Calculated properties

r2SCAN+rVV10 predicts that interstitial Ru in Ge4Se3S (P-1) (an ordered alloy) has a nearest-neighbour Ru–Ge distance, charge state +2 of 2.34 Å, a nearest-neighbour Ru–Ge distance, charge state +1 of 2.35 Å, a nearest-neighbour Ru–S distance, charge state -1 of 2.36 Å and a nearest-neighbour Ru–S distance, charge state -2 of 2.33 Å.